Calculated properties

Q: What does DFT-PBEsol give for Zr substituting for Sc (next to 1 Pd, 4 Rh and 3 Zn) in Sc4Rh2PdZn in R-3m (1 in 16)?
A: The substitution energy E_sub is 0.4 eV.

Task: estimate the PET-MAD-S 1.6 (machine-learned potential) result for an Y-on-Sr substitution (16-fold site) in Sr3Ag11 in C2/m, No. 12 (1/6 substitution).
Answer: substitution energy E_sub 0.1 eV

Q: What does SOGGA give for As substituting for S (site 3 of 3) in Pt5S3Se5Te2 in P3m1 (1 in 9) (remark: doubtful: it includes the strain energy of another functional's geometry)?
A: The substitution energy E_sub is 0.0 eV.

Task: estimate the PET-OMat-S (machine-learned potential) result for a Sn-on-Fe substitution in FeCu4S4 in I-42m, No. 121 (1/4 substitution).
Answer: substitution energy E_sub 1.6 eV